Computed values

amorphous InGaZnO4 of low density (5.24 g/cm³), O atom (bonded to 2 In and 1 Zn; 3.29 Å from the defect) at interstitial H (charge -1; as a hydroxyl; nearest metals Zn at 2.5 Å, In at 2.5 Å, In at 2.6 Å, Zn at 2.6 Å and In at 3.6 Å)
functional: LAK on r2SCAN geometries
remark: such values missed their lab check; a learned potential made the glass; metals trap two of the electrons, and in HSE06 such forms are almost never as stable as charge +1; includes a lasting rearrangement of the glass
¹⁷O quadrupolar coupling constant C_Q: 4.79 MHz

indium gallium oxide (amorphous, 1 In per 1 Ga), O atom (bonded to 3 Ga; 3.03 Å from the defect) at an O vacancy holding one H (charge -1; as H on metal; the missing O was bonded to 3 In and 1 Ga; nearest metals Ga at 1.7 Å, In at 1.8 Å, In at 2.5 Å, Ga at 3.6 Å and Ga at 3.7 Å)
functional: LAK on r2SCAN geometries
remark: such values missed their lab check; a learned potential made the glass; metals trap two of the electrons, and in HSE06 such forms are almost never as stable as charge +1
¹⁷O quadrupolar coupling constant C_Q: 5.20 MHz

indium gallium oxide (amorphous, 2 In per 1 Ga), O atom (bonded to 2 In and 1 Ga at 1.88 to 2.14 Å), pristine structure from quench run 1
functional: LAK on r2SCAN geometries
remark: such values missed their lab check; a learned potential made the glass
¹⁷O quadrupolar coupling constant C_Q: 5.11 MHz

amorphous oxide with a metal composition of In:Ga:Zn = 1:3:2, O atom (bonded to 2 In and 1 Zn; 2.71 Å from the defect) at an O vacancy (charge 0; the missing O was bonded to 3 In and 1 Ga; nearest metals Ga at 1.7 Å, In at 2.2 Å, In at 2.5 Å, In at 2.6 Å and Zn at 3.1 Å)
functional: HSE06 on r2SCAN geometries
remark: such values missed their lab check; a learned potential made the glass
¹⁷O quadrupolar coupling constant C_Q: 5.62 MHz

amorphous oxide with a metal composition of In:Ga:Zn = 1:1:2, O atom (bonded to 2 Ga and 1 Zn at 1.82 to 2.06 Å), pristine structure from quench run 2
functional: LAK on r2SCAN geometries
remark: such values missed their lab check; a learned potential made the glass
¹⁷O quadrupolar coupling constant C_Q: -4.19 MHz

amorphous In2O3 (a-In2O3), O atom (bonded to 4 In; 2.61 Å from the defect) at an O vacancy holding one H (charge -1; as H on metal; the missing O was bonded to 3 In; nearest metals In at 1.4 Å, In at 1.9 Å, In at 2.3 Å, In at 3.1 Å and In at 3.8 Å)
functional: LAK on r2SCAN geometries
remark: such values missed their lab check; a learned potential made the glass; metals trap two of the electrons, and in HSE06 such forms are almost never as stable as charge +1; the sign means little, as η is near 1
¹⁷O quadrupolar coupling constant C_Q: 1.99 MHz

amorphous In-Ga-Zn oxide (In:Ga:Zn = 4:2:3), O atom (bonded to 1 In and 2 Zn; 3.35 Å from the defect) at an O vacancy holding one H (charge +1; as H on metal; the missing O was bonded to 3 In; nearest metals In at 2.1 Å, In at 2.2 Å, In at 2.4 Å, In at 3.1 Å and In at 3.2 Å)
functional: LAK on r2SCAN geometries
remark: such values missed their lab check; a learned potential made the glass
¹⁷O quadrupolar coupling constant C_Q: 5.41 MHz

amorphous oxide with a metal composition of In:Ga:Zn = 2:1:1, O atom (bonded to 1 In, 2 Ga and 1 Zn; 3.09 Å from the defect) at interstitial H (charge +1; as a hydroxyl; nearest metals Zn at 2.3 Å, Zn at 2.3 Å, In at 2.6 Å, Ga at 2.8 Å and In at 3.0 Å)
functional: HSE06 on r2SCAN geometries
remark: such values missed their lab check; a learned potential made the glass
¹⁷O quadrupolar coupling constant C_Q: -3.40 MHz

amorphous oxide with a metal composition of In:Ga:Zn = 2:1:2, O atom (bonded to 2 In and 1 Zn; 2.72 Å from the defect) at interstitial H (charge -1; as a hydroxyl; nearest metals Zn at 2.3 Å, In at 2.5 Å, Zn at 2.5 Å, In at 2.6 Å and Ga at 2.7 Å)
functional: r2SCAN meta-GGA
remark: such values missed their lab check; a learned potential made the glass; it may ionize in a larger cell; metals trap two of the electrons, and in HSE06 such forms are almost never as stable as charge +1; includes a lasting rearrangement of the glass
¹⁷O quadrupolar coupling constant C_Q: 5.13 MHz
EFG tensor asymmetry: 0.74

amorphous In-Ga-Zn oxide (In:Ga:Zn = 2:2:1), O atom (bonded to 3 In and 1 Zn; 3.04 Å from the defect) at interstitial H (charge -1; as H on metal; nearest metals In at 1.9 Å, In at 2.0 Å, Ga at 2.6 Å, Ga at 3.1 Å and In at 3.1 Å)
functional: HSE06 on r2SCAN geometries
remark: such values missed their lab check; a learned potential made the glass; usually not the lowest form at this charge
¹⁷O quadrupolar coupling constant C_Q: 2.21 MHz

amorphous In-Ga-Zn oxide (In:Ga:Zn = 1:1:4), O atom (bonded to 2 In and 2 Zn at 1.96 to 2.13 Å), defect-free, quenched sample 1
functional: r2SCAN meta-GGA
remark: such values missed their lab check; a learned potential made the glass; the sign means little, as η is near 1
¹⁷O quadrupolar coupling constant C_Q: 2.89 MHz
EFG tensor asymmetry: 0.90

amorphous In-Zn oxide (In:Zn = 2:1), O atom (bonded to 3 In at 2.01 to 2.14 Å), defect-free, quenched sample 2
functional: r2SCAN with semicore states
remark: such values missed their lab check; a learned potential made the glass
¹⁷O quadrupolar coupling constant C_Q: 5.31 MHz

amorphous In-Ga-Zn oxide (In:Ga:Zn = 3:1:2), O atom (bonded to 2 In, 1 Ga and 1 Zn; 2.82 Å from the defect) at an O vacancy holding one H (charge +1; as H on metal; the missing O was bonded to 1 In, 1 Ga and 2 Zn; nearest metals Zn at 2.0 Å, Zn at 2.0 Å, In at 2.5 Å, Ga at 2.9 Å and Ga at 3.2 Å)
functional: HSE06 on r2SCAN geometries
remark: such values missed their lab check; a learned potential made the glass; the sign means little, as η is near 1
¹⁷O quadrupolar coupling constant C_Q: 3.53 MHz

amorphous oxide with a metal composition of In:Ga:Zn = 10:1:1, O atom (bonded to 3 In at 2.06 to 2.11 Å) (the higher in coupling of 2 such), pristine structure from quench run 1
functional: r2SCAN meta-GGA
remark: such values missed their lab check; a learned potential made the glass
¹⁷O quadrupolar coupling constant C_Q: 6.01 MHz
EFG tensor asymmetry: 0.11

amorphous In-Ga-Zn oxide (In:Ga:Zn = 3:1:1), O atom (bonded to 2 In and 1 Ga at 1.82 to 2.15 Å), defect-free, quenched sample 3
functional: r2SCAN meta-GGA
remark: such values missed their lab check; a learned potential made the glass
¹⁷O quadrupolar coupling constant C_Q: 5.94 MHz
EFG tensor asymmetry: 0.21

indium gallium oxide (amorphous, 3 In per 1 Ga), O atom (bonded to 4 In; 3.21 Å from the defect) at an O vacancy (charge +2; the missing O was bonded to 4 In; nearest metals In at 2.4 Å, In at 2.5 Å, In at 2.6 Å, In at 3.1 Å and In at 3.2 Å)
functional: LAK on r2SCAN geometries
remark: such values missed their lab check; a learned potential made the glass; includes a lasting rearrangement of the glass
¹⁷O quadrupolar coupling constant C_Q: 3.38 MHz

amorphous oxide with a metal composition of In:Ga:Zn = 5:1:6, O atom (bonded to 1 In and 3 Zn at 1.93 to 2.20 Å), pristine structure from quench run 2
functional: r2SCAN with semicore states
remark: such values missed their lab check; a learned potential made the glass
¹⁷O quadrupolar coupling constant C_Q: -2.30 MHz

amorphous In-Ga-Zn oxide (In:Ga:Zn = 2:3:1), O atom (bonded to 3 In; 3.55 Å from the defect) at an O vacancy (charge 0; the missing O was bonded to 1 In and 3 Ga; nearest metals In at 1.8 Å, Ga at 2.0 Å, Ga at 2.3 Å, Ga at 2.3 Å and Zn at 3.5 Å)
functional: HSE06 on r2SCAN geometries
remark: such values missed their lab check; a learned potential made the glass
¹⁷O quadrupolar coupling constant C_Q: 5.50 MHz